compound  space group  method  volume per atom [Å³/atom]
calcium tantalum oxynitride  No. 26  vdW-DF2  13.1